Computed values

Within r2SCAN ΔSCF, an O atom (of a hydroxyl; neighbours In at 2.24 Å (which has 5 O), In at 2.28 Å (6 O), In at 2.40 Å (5 O); H at 0.973 Å; 0.97 Å from the defect) at interstitial H (charge -1; as a hydroxyl; nearest metals Zn at 2.4 Å, Zn at 2.6 Å, In at 2.8 Å, In at 2.8 Å and In at 2.9 Å) in amorphous InGaZnO₄ (remark: a learned potential made the glass; it may ionize in a larger cell; metals trap two of the electrons, and in HSE06 such forms are almost never as stable as charge +1; without the cell's charged background, about 0.2 eV higher per unit of positive charge) is found to have an O 1s core-level shift (CLS) from the mean O binding energy in the pristine film of 0.86 eV.
Within r2SCAN ΔSCF on r2SCAN+rVV10 geometries, an O atom (in CO; bonded to C) of reacted CO (inserted into a surface Si-Si bond) on hydrogen-passivated Si(100)-2×1 surface with a single H on every dimer atom (coverage 0.85 per nm²) (remark: not checked against measurements; other products may be lower; less sure, as electrons probably drifted into a level that the hole pulls down) is found to have an O 1s XPS chemical shift referenced to the O atom bonded to C in the free CO molecule of -7.11 eV and an O 1s BE shift due to final-state effects, referenced to O bound to C in CO vapor of -4.76 eV.
The O atom (of those within 4 Å) whose 1s level changes most at an O vacancy holding one H (charge -1; with two electrons trapped on metals) in amorphous In-Ga-O with In:Ga = 1:5 was studied in HSE06 ΔSCF on r2SCAN geometries (remark: not checked against measurements; a learned potential made the glass; without the cell's charged background, about 0.2 eV higher per unit of positive charge; some sites include a lasting rearrangement of the glass; most sites are probably less stable than at charge +1), where its O 1s ⟨ΔEb⟩ over 6 sites (zero at the mean O binding energy of the film without defects) equals -0.47 eV, its XPS binding-energy shift of O 1s from the oxygen average in the defect-free film (lowest value among 6 sites) equals -0.95 eV and its shift in O 1s core-electron binding energy (ΔCEBE) from the O average of the film without defects, maximum of 6 sites equals 0.16 eV.
Within PBEsol ΔSCF on HSE06 geometries, an O atom (bonded to 1 H at 1.00 Å and 2 Si at 1.74 Å; bonded to the added H; 2.6 Å into the amorphous SiO2 from the interface) at interstitial H (charge +1; 3.0 Å into the amorphous SiO2 from the interface) in a stack of SiO2 on Si(110) (remark: atoms' shifts narrowly missed their lab check; one small model of the interface) is found to have an O 1s binding energy shift with respect to the same atom without the defect of 3.37 eV, an initial-state contribution to the O 1s core-level shift relative to the same atom without the defect of 3.25 eV and a final-state component of the O 1s CLS vs. the same atom in the defect-free cell of 0.12 eV.
An O atom (neighbours Ga at 1.88 Å (which has 5 O), Zn at 2.02 Å (5 O), In at 2.21 Å (6 O), In at 2.38 Å (4 O); 3.44 Å from the defect) at an O vacancy (charge 0; the missing O was bonded to 1 In, 1 Ga and 2 Zn; nearest metals Zn at 1.7 Å, In at 1.7 Å, Ga at 2.0 Å, Zn at 2.4 Å and Zn at 3.5 Å) in amorphous 2:1:3 indium-gallium-zinc oxide was studied in r2SCAN ΔSCF (remark: not checked against measurements; a learned potential made the glass; it may ionize in a larger cell; includes a lasting rearrangement of the glass), where its O 1s core-level shift (CLS) from the mean O binding energy in the pristine film equals -0.40 eV.
An O atom (neighbours Zn at 1.99 Å (which has 4 O), Zn at 2.01 Å (4 O), In at 2.14 Å (5 O), In at 2.31 Å (6 O); 2.35 Å from the defect) at interstitial H (charge -1; as H on metal; nearest metals Zn at 1.5 Å, In at 2.2 Å, Zn at 2.5 Å, In at 2.6 Å and Zn at 2.8 Å) in amorphous In-Zn-O with In:Zn = 1:2 was studied in HSE06 ΔSCF on r2SCAN geometries (remark: not checked against measurements; a learned potential made the glass; usually not the lowest form at this charge; includes a lasting rearrangement of the glass; without the cell's charged background, about 0.2 eV higher per unit of positive charge), where its O 1s core-level shift (CLS) from the mean O binding energy in the pristine film equals -0.02 eV.
An O atom (bonded to H and O, and to Si of the surface; donating an H bond to O) of intact adsorbed H2O2 on dehydrated amorphous SiO₂ with strained, exposed Si sites and 1.4 free OH/nm² (coverage 0.69 per nm²) was studied in HSE06 ΔSCF on r2SCAN+rVV10 geometries (remark: not checked against measurements; one small patch, and a learned potential made the glass; the surface is metastable, as it has a lower form; less sure, as electrons probably drifted into a level that the hole pulls down), where its O 1s core-level shift with respect to O bound to H and another O in gaseous H₂O₂ equals 0.84 eV.
Within r2SCAN ΔSCF, fluorine incorporated on the oxygen sublattice complexed with an oxygen-on-nitrogen antisite in sinoite (disilicon dinitride oxide) (charge -2, atom: O with 2 Si at 1.60 to 1.76 Å, 2.4 Å from the defect) (remark: such values missed their lab check) is found to have a binding-energy shift of the O 1s photoemission peak from its position in the defect-free material of -2.63 eV, an initial-state term of ΔEB(O 1s) (defective minus perfect crystal) of -2.32 eV and a final-state term of the O 1s CLS (referenced to the defect-free bulk) of -0.31 eV.
An O atom (bonded to 2 Si at 1.59 to 1.65 Å with an angle of 157°; 2.5 Å from the defect's centre; at the Si/SiO2 interface at the channel's upper face) at interstitial H (charge +1; 0.7 Å into the Si from the Si/SiO2 interface at the channel's upper face) in a stack of HfO₂ on SiO₂/Si(001) was studied in HSE06 ΔSCF (remark: atoms' shifts narrowly missed their lab check; one small model of the interface), where its O 1s binding energy shift with respect to the same atom without the defect equals 0.86 eV.
Within HSE06 ΔSCF on r2SCAN geometries, a hydrogen interstitial defect complexed with the oxygen self-interstitial in alpha-alumina (charge +1, atom: O with 1 H at 1.05 Å, 4 Al at 1.91 to 2.29 Å and 1 O at 2.39 Å, 1.1 Å from the defect) (remark: such values missed their lab check) is found to have a binding-energy shift of the O 1s photoemission peak from its position in the defect-free material of 1.91 eV.
An O atom (of a hydroxyl; neighbours In at 2.12 Å (which has 5 O), In at 2.17 Å (5 O); H at 0.981 Å; 0.98 Å from the defect) at interstitial H (charge -1; as a hydroxyl; nearest metals In at 2.5 Å, In at 2.6 Å, In at 2.8 Å, Zn at 2.8 Å and Ga at 3.0 Å) in amorphous 1:1:2 indium-gallium-zinc oxide was studied in HSE06 ΔSCF on r2SCAN geometries (remark: a learned potential made the glass; metals trap two of the electrons, and in HSE06 such forms are almost never as stable as charge +1; includes a lasting rearrangement of the glass; without the cell's charged background, about 0.2 eV higher per unit of positive charge), where its O 1s core-level shift (CLS) from the mean O binding energy in the pristine film equals 1.03 eV.
An O atom (of a hydroxyl; neighbours In at 2.08 Å (which has 5 O), In at 2.10 Å (6 O); H at 1.013 Å; 1.01 Å from the defect) at interstitial H (charge -1; as a hydroxyl; nearest metals In at 2.6 Å, In at 2.7 Å, In at 2.8 Å, In at 2.8 Å and Zn at 3.1 Å) in amorphous 4:2:3 indium-gallium-zinc oxide was studied in HSE06 ΔSCF on r2SCAN geometries (remark: a learned potential made the glass; it may ionize in a larger cell; metals trap two of the electrons, and in HSE06 such forms are almost never as stable as charge +1; includes a lasting rearrangement of the glass; without the cell's charged background, about 0.2 eV higher per unit of positive charge), where its O 1s core-level shift (CLS) from the mean O binding energy in the pristine film equals 0.63 eV.
An O atom (neighbours Ga at 1.81 Å (which has 4 O), Ga at 1.83 Å (4 O), Zn at 2.04 Å (4 O); 2.28 Å from the defect) at an O vacancy (charge +2; the missing O was bonded to 1 Ga and 3 Zn; nearest metals Zn at 2.0 Å, Zn at 2.3 Å, Zn at 2.5 Å, Ga at 3.2 Å and Ga at 3.2 Å) in amorphous Ga-Zn-O with Ga:Zn = 1:1 was studied in r2SCAN ΔSCF (remark: not checked against measurements; a learned potential made the glass; includes a lasting rearrangement of the glass; without the cell's charged background, about 0.2 eV higher per unit of positive charge), where its O 1s core-level shift (CLS) from the mean O binding energy in the pristine film equals 0.71 eV.
Within PBEsol ΔSCF on r2SCAN geometries, carbon incorporated on the oxygen sublattice complexed with a vacant oxygen site in HfZrO₄ (HZO) in Pc (polar orthorhombic phase, Hf and Zr in alternate (001) planes, charge 0, on the O site with 2 Zr at 2.03 to 2.16 Å and 1 Hf at 2.13 Å and the O site with 2 Zr at 2.04 to 2.16 Å and 1 Hf at 2.13 Å, atom: O with 2 Hf at 2.09 to 2.15 Å and 1 Zr at 2.10 Å, 2.6 Å from the defect) (remark: such values missed their lab check) is found to have an O 1s core-level shift relative to the same site in the perfect crystal of 0.23 eV and an O 1s BE shift referenced to the mean over O sites in the pristine host of 0.00 eV.
Within r2SCAN ΔSCF, an O atom (neighbours Ga at 1.84 Å (which has 3 O), Ga at 1.95 Å (4 O), In at 2.20 Å (6 O); 2.4 Å from the defect) at an O vacancy holding one H (charge +1; as H on metal; the missing O was bonded to 1 In and 2 Ga; nearest metals Ga at 1.8 Å, Ga at 2.2 Å, In at 2.3 Å, In at 3.2 Å and Ga at 3.2 Å) in amorphous In-Ga-O with In:Ga = 3:1 (remark: not checked against measurements; a learned potential made the glass; without the cell's charged background, about 0.2 eV higher per unit of positive charge) is found to have an O 1s core-level shift (CLS) from the mean O binding energy in the pristine film of 0.58 eV.
An O atom (in ClMoO2; bonded to Mo, and to Zn of the surface) of the adsorbed product of the step O-H* + MoO2Cl2 → O-MoO2Cl* + HCl on hydroxylated wurtzite ZnO(0001), with 5.6 bridging OH per nm² (coverage 0.92 per nm²) was studied in r2SCAN ΔSCF on r2SCAN+rVV10 geometries (remark: not checked against measurements; the slab has an unscreened polarization field; the product may have lower forms; less sure, as electrons probably drifted into a level that the hole pulls down), where its O 1s XPS chemical shift referenced to the O atom bonded to Mo in the free MoO₂Cl₂ molecule equals -4.79 eV and its O 1s BE shift due to final-state effects, referenced to O bound to Mo in MoO₂Cl₂ vapor equals -1.48 eV.
Within HSE06 ΔSCF on r2SCAN+rVV10 geometries, an O atom (bonded to C, and to Hf of the surface) of intact adsorbed Mo(CO)6 on monoclinic HfO₂ (-111) surface after fluorination (18.3 × 10¹⁴ F atoms/cm²) (coverage 0.76 per nm²) (remark: not checked against measurements; the surface is metastable, as it has a lower form; a bond of the surface opens) is found to have a core-level O 1s binding-energy shift (relative to O bonded to C in gaseous hexacarbonylmolybdenum) of -0.07 eV.
An added O atom (bonded to 5 Ta at 2.11 to 2.54 Å; in the electrode's outer plane) at O on N's site (in the electrode's outer plane) in a stack of monoclinic HfO₂(001) film with TaN(001) top and bottom electrodes was studied in LAK ΔSCF on r2SCAN geometries (remark: atoms' shifts narrowly missed their lab check; one small model of the interface; the stack has a lower, rebuilt form; the shift's zero is unsure by a few tenths of an eV), where its O 1s XPS chemical shift relative to the average binding energy 3–5.5 Å from the metal electrode in defect-free monoclinic HfO₂(001) equals -0.03 eV.
Within LAK ΔSCF on r2SCAN geometries, the O atom (of those within 4 Å) whose 1s level changes most at interstitial H (charge -1) in amorphous In-Zn-O with In:Zn = 1:3 (remark: not checked against measurements; a learned potential made the glass; without the cell's charged background, about 0.2 eV higher per unit of positive charge; some sites include a lasting rearrangement of the glass; most sites probably have a lower form) is found to have an O 1s ⟨ΔEb⟩ over 16 sites (zero at the mean O binding energy of the film without defects) of -0.33 eV, a XPS binding-energy shift of O 1s from the oxygen average in the defect-free film (lowest value among 16 sites) of -0.92 eV, a shift in O 1s core-electron binding energy (ΔCEBE) from the O average of the film without defects, maximum of 16 sites of 0.59 eV, a mean O 1s binding-energy shift of the 5 sites coordinated by 2 In and 2 Zn, referenced to the mean for O in the defect-free film of -0.33 eV and a mean O 1s binding-energy shift of the 8 sites coordinated by 1 In and 3 Zn, referenced to the mean for O in the defect-free film of -0.21 eV.
An O atom (bonded to H and S; donating an H bond to O) of intact adsorbed MeSO3H on 0.25 ML O(hcp)/Ru(0001)-(2×2) (coverage 0.99 per nm²) was studied in PBEsol ΔSCF on r2SCAN+rVV10 geometries (remark: not checked against measurements; at best metastable, as a reacted form is lower), where its core-level O 1s binding-energy shift (relative to O bonded to H and S in gaseous MeSO3H, after adding the adsorbate-free surface's work function) equals -1.97 eV.
An O atom (bonded to 1 Ti at 1.80 Å and 2 Hf at 2.10 to 2.50 Å; 2.8 Å from the defect's centre; 1.9 Å into the amorphous HfO2 from the electrode's outer plane) at O on N's site (in the electrode's outer plane) in a stack of amorphous HfO2 between TiN(001) electrodes with 5.2 more O per nm² was studied in r2SCAN ΔSCF (remark: atoms' shifts narrowly missed their lab check; one small model of the interface; the stack has a lower, rebuilt form), where its O 1s binding energy shift with respect to the same atom without the defect equals 0.04 eV.
An O atom (bonded to C, and to Rh of the surface) of intact adsorbed CF3COOH on clean (111) surface of rhodium (coverage 1.01 per nm²) was studied in r2SCAN ΔSCF on r2SCAN+rVV10 geometries (remark: not checked against measurements), where its O 1s core-level shift (CLS) from O bound to C in gas-phase CF₃COOH after conversion to the vacuum scale by adding the adsorbate-free surface's work function equals -4.12 eV, its initial-state O 1s chemical shift referenced to C-bonded O in the free CF₃COOH molecule, after adding the surface's pre-adsorption work function equals 0.05 eV and its final-state relaxation contribution to the O 1s chemical shift from oxygen bonded to carbon in the free CF₃COOH molecule, vacuum-referenced by adding the adsorbate-free surface's work function equals -4.17 eV.
Within PBEsol ΔSCF on HSE06 geometries, an O atom (bonded to 1 Si at 1.77 Å and 2 Al at 1.89 to 1.92 Å; 1.7 Å from the defect's centre; 0.4 Å into the amorphous SiO2 from the interface) at an O vacancy (charge +2; 1.2 Å into the amorphous Al2O3 from the interface) in a stack of amorphous Al2O3 on amorphous SiO2 (remark: atoms' shifts narrowly missed their lab check; one small model of the interface; includes a wider rearrangement of the stack; includes this model's interface dipole) is found to have an O 1s chemical shift from the average binding energy in the bulk-like region of the amorphous Al₂O₃ in the absence of the defect of 2.79 eV, an initial-state contribution to the O 1s core-level shift relative to the mean line position inside defect-free amorphous Al₂O₃ of 2.88 eV and a screening contribution to the O 1s binding-energy shift with respect to the average inside the a-Al₂O₃ without the defect of -0.09 eV.
Within HSE06 ΔSCF on r2SCAN geometries, Pd on Zr's site in monoclinic ZrO2 in P21/c (charge -2, atom: O with 3 Zr at 2.04 to 2.17 Å, 3.1 Å from the defect) (remark: such values missed their lab check) is found to have an O 1s core-level shift relative to the same site in the perfect crystal of -1.14 eV and an O 1s BE shift referenced to the mean over O sites in the pristine host of -0.89 eV.
An O atom (in C2H4O; bonded to C, and to Si of the surface) of reacted MeCHO (inserted into a surface Si-N bond) on a-Si₃N₄ with 4.3 NH₂/nm² and 4.3 NH/nm² (coverage 0.86 per nm²) was studied in PBEsol ΔSCF on r2SCAN+rVV10 geometries (remark: not checked against measurements; one small patch, and a learned potential made the glass; the surface is metastable, as it has a lower form; other products may be lower), where its core-level O 1s binding-energy shift (relative to O bonded to C in gaseous MeCHO) equals -3.12 eV.
Within HSE06 ΔSCF on r2SCAN geometries, a vacancy of Sn in α-SnO in P4/nmm (charge -2, atom: O with 3 Sn at 2.09 to 2.12 Å, 2.5 Å from the defect) (remark: such values missed their lab check) is found to have a binding-energy shift of the O 1s photoemission peak from its position in the defect-free material of -0.82 eV.
An O atom (neighbours Zn at 1.96 Å (which has 4 O), Zn at 2.23 Å (5 O), In at 2.24 Å (4 O), In at 2.28 Å (6 O); 2.89 Å from the defect) at an O vacancy holding one H (charge +1; as H on metal; the missing O was bonded to 2 In and 1 Ga; nearest metals In at 2.1 Å, In at 2.4 Å, Zn at 2.6 Å, Ga at 2.7 Å and Zn at 3.1 Å) in amorphous 2:1:1 indium-gallium-zinc oxide was studied in HSE06 ΔSCF on r2SCAN geometries (remark: not checked against measurements; a learned potential made the glass; without the cell's charged background, about 0.2 eV higher per unit of positive charge), where its O 1s core-level shift (CLS) from the mean O binding energy in the pristine film equals 0.14 eV.